We ran DFT-r2SCAN on the (10-10) surface of ZrNiGa (P-62m) (ending in half a plane of ZrNiGa over Ga) and found that its average surface formation energy is 2.20 J/m^2 and its half the trace of the mean surface stress tensor (tensile positive) is 1.4 N/m.
When the (10-11) CuGePS surface (#160) (outermost layer a half layer of S, subsurface Cu and, on the other side, outermost layer a half layer of S, subsurface Ge) is calculated with DFT-r2SCAN, the average surface formation energy is 0.91 J/m^2 and the half the trace of the mean surface stress tensor (tensile positive) is 2.1 N/m.
When the (10-10) surface of Ti6AlSi (P-6m2) (ending in TiSi over 2 Ti and, on the other side, ending in TiAl over 2 Ti) is calculated with DFT-r2SCAN, the average surface formation energy is 2.11 J/m^2 and the half the trace of the mean surface stress tensor (tensile positive) is 2.5 N/m.
When the (100) half-Heusler ZrNiBi surface (outermost layer Ni, subsurface ZrBi and, on the other side, outermost layer ZrBi, subsurface Ni) is calculated with DFT-r2SCAN, the average surface formation energy is 1.16 J/m^2 and the half the trace of the mean surface stress tensor (tensile positive) is 0.6 N/m.
We ran DFT-r2SCAN on the (010) Y2CoB10 surface (#55) (outermost layer Y, subsurface 2 B and, on the other side, outermost layer B, subsurface B and B) and found that its average surface formation energy is 2.66 J/m^2 and its half the trace of the mean surface stress tensor (tensile positive) is 0.4 N/m.
We ran DFT-r2SCAN on the (10-10) surface of DyRh3B2 (P6/mmm) (ending in DyRh over B and, on the other side, ending in B over 2 Rh) and found that its average surface formation energy is 2.14 J/m^2 and its half the trace of the mean surface stress tensor (tensile positive) is 0.7 N/m.
We ran DFT-r2SCAN on the (101) Nb3Au2 surface (#139) (outermost layer a half layer of Au, subsurface Nb and Au and, on the other side, outermost layer a half layer of Au, subsurface Nb and Nb) and found that its average surface formation energy is 2.18 J/m^2 and its half the trace of the mean surface stress tensor (tensile positive) is 1.8 N/m.
When the (111) Heusler ScNi2Ga surface (outermost layer Ni, subsurface Ga and, on the other side, outermost layer Sc, subsurface Ni) is calculated with DFT-r2SCAN, the average surface formation energy is 1.73 J/m^2 and the half the trace of the mean surface stress tensor (tensile positive) is 3.7 N/m.
We ran DFT-r2SCAN on the (110) surface of Th2Au (I4/mcm) (ending in 2 Th over Th and, on the other side, ending in Th over 2 Au) and found that its average surface formation energy is 1.35 J/m^2 and its half the trace of the mean surface stress tensor (tensile positive) is 1.1 N/m.
When the (11-21) Y3PdPt2In3 surface (#189) (outermost layer PdIn, subsurface Y and, on the other side, outermost layer 2 Pt, subsurface 2 Y) is calculated with DFT-r2SCAN, the average surface formation energy is 1.17 J/m^2 and the half the trace of the mean surface stress tensor (tensile positive) is 1.2 N/m.
When the (01-11) Ba3Hf2TiO9 surface (#164) (outermost layer Ba3O3, subsurface Hf2TiO6 and, on the other side, outermost layer Hf2TiO6, subsurface Ba3O3) is calculated with DFT-r2SCAN, the average surface formation energy is 1.19 J/m^2, the filled surface-state level above E_v is 1.01 eV and the half the trace of the mean surface stress tensor (tensile positive) is 2.1 N/m.
We ran r2SCAN+rVV10 on the (110) surface of Ag2Al2TeSe3 (C2) (ending in Te over Al and, on the other side, ending in Ag over Se) and found that its average surface formation energy is 0.51 J/m^2 and its half the trace of the mean surface stress tensor (tensile positive) is 0.2 N/m.
We ran r2SCAN+rVV10 on the (101) surface of Ga2TeSe2 (I41md) (ending in half a plane of Ga over Te and, on the other side, ending in half a plane of Ga over 3 Se) and found that its average surface formation energy is 0.60 J/m^2, its filled surface-state level above E_v is 0.61 eV, its lowest empty surface level below the bottom of the conduction band is 1.31 eV and its half the trace of the mean surface stress tensor (tensile positive) is 0.3 N/m.
When the (100) Mn3AuN surface (#221) (outermost layer MnAu, subsurface Mn2N and, on the other side, outermost layer Mn2N, subsurface MnAu) is calculated with DFT-r2SCAN, the average surface formation energy is 1.51 J/m^2 and the half the trace of the mean surface stress tensor (tensile positive) is 1.2 N/m.
When the (010) LaYCuSi3 surface (#69) (outermost layer LaY, subsurface CuSi3 and, on the other side, outermost layer CuSi3, subsurface LaY) is calculated with DFT-r2SCAN, the average surface formation energy is 1.67 J/m^2 and the half the trace of the mean surface stress tensor (tensile positive) is 0.4 N/m.
When the (100) surface of BaIrZnGa2 (P4/mmm) (ending in BaGa over IrZnGa and, on the other side, ending in IrZnGa over BaGa) is calculated with DFT-r2SCAN, the average surface formation energy is 0.86 J/m^2 and the half the trace of the mean surface stress tensor (tensile positive) is 2.0 N/m.
When the (100) AuBe5-type ZrCu5 surface (outermost layer Cu, subsurface 2 Cu and, on the other side, outermost layer 2 Cu, subsurface Zr) is calculated with DFT-r2SCAN, the average surface formation energy is 1.81 J/m^2 and the half the trace of the mean surface stress tensor (tensile positive) is 1.7 N/m.
We ran DFT-r2SCAN on the (101) surface of La3Nb2N5Se2 (I4/mmm) (ending in NbN over N and, on the other side, ending in Se over La) and found that its average surface formation energy is 1.16 J/m^2 and its half the trace of the mean surface stress tensor (tensile positive) is 1.7 N/m.
We ran r2SCAN+rVV10 on the (0001) 6R-TaS2 surface (#160) (outermost layer S, subsurface Ta, S and S and, on the other side, outermost layer S, subsurface Ta, S, S, Ta and S) and found that its average surface formation energy is 0.21 J/m^2, its cleavage energy is 26.5 meV/Å² and its half the trace of the mean surface stress tensor (tensile positive) is -0.1 N/m.
When the (001) surface of Ba5Cd2Sb4O2 (C2/m) (ending in Cd over Sb and, on the other side, ending in Ba over O) is calculated with r2SCAN+rVV10, the average surface formation energy is 0.57 J/m^2 and the half the trace of the mean surface stress tensor (tensile positive) is 0.1 N/m.
When the (11-21) Y3Ni2In3 surface (#189) (outermost layer a half layer of In, subsurface Y and, on the other side, outermost layer a half layer of In, subsurface 2 Ni) is calculated with DFT-r2SCAN, the average surface formation energy is 1.14 J/m^2 and the half the trace of the mean surface stress tensor (tensile positive) is 0.6 N/m.
We ran DFT-r2SCAN on the (101) MgRh4 surface (#87) (outermost layer Mg, subsurface Rh and, on the other side, outermost layer Rh, subsurface Rh, Rh and Rh) and found that its average surface formation energy is 2.20 J/m^2 and its half the trace of the mean surface stress tensor (tensile positive) is 2.0 N/m.
When the (110) surface of Nb3Cr3C (Fd-3m) (ending in 2 Nb over CrC and, on the other side, ending in Cr over Nb2Cr3C) is calculated with DFT-r2SCAN, the average surface formation energy is 3.08 J/m^2 and the half the trace of the mean surface stress tensor (tensile positive) is 2.2 N/m.
When the (10-10) GdAgSi surface (#189) (outermost layer GdAgSi, subsurface Ag and, on the other side, outermost layer Ag, subsurface Si) is calculated with DFT-r2SCAN, the average surface formation energy is 1.44 J/m^2 and the half the trace of the mean surface stress tensor (tensile positive) is 0.7 N/m.